Computed values

Task: estimate the DFT (r2SCAN) result for a (100)-oriented surface of Zn2Ge3O8 (P4_332).
Answer: ionization potential 6.84 eV

Q: What does DFT (r2SCAN) give for a (010)-oriented surface of Ba3GaN3 (Cmcm)?
A: The ionization potential is 2.63 eV.